compound & symmetry & case & method & result \\
\hline
ordered In0.75Ga0.25P & No. 97 & 0.5 GPa & r²SCAN & density of states within about 0.2 eV of the Fermi energy 0.548 states/eV per atom \\
VNbSi2 & No. 166 & - & revTPSS & density of states within about 0.2 eV of the Fermi energy 0.815 states/eV per atom; mean Fermi velocity ⟨vF⟩ 3.869 10⁵ m/s \\
TaNb2MoC3 & R3m & - & GGA-PBE & density of states within about 0.2 eV of the Fermi energy 0.223 states/eV per atom \\
PdNi3Si4 & No. 6 & ε_biax = -1% in the (100) plane & GGA-PBE & density of states within about 0.2 eV of the Fermi energy 0.309 states/eV per atom; average in-plane normal stress (+ tensile, − compressive) -1.914 GPa \\